## the reaction Ru(C2H5)Cp(CO)2* → Ru(C2H4)Cp(CO)2* + H* on Ru(10-15) precovered with 4.1 C2H5 per nm², 1.69 nm² cell
harmonic transition-state theory on RPBE//rev-vdW-DF2 results
remark: may be too fast, as any rise to the separated fragments isn't counted; the reactant is unbound in this method, so this means little
log10 of the rate constant of the forward reaction in s⁻¹ at 200 °C: 0.8
log10 of the rate constant of the forward reaction in s⁻¹ at 300 °C: 2.9
log10 of the rate constant of the forward reaction in s⁻¹ at 400 °C: 4.4